Calculated properties

Calculations on a (10-10) film of Mn2Ge (about 14 Å thick, with Ti for the outermost Mn) with PBEsol yield a magnetization M of 1.2 Bohr magnetons per atom. Calculations on Fe₇Co(100) [I4/mmm] (slab thickness = 4.0 Å) with PBEsol yield a surface energy σ of 2.8 J m-2.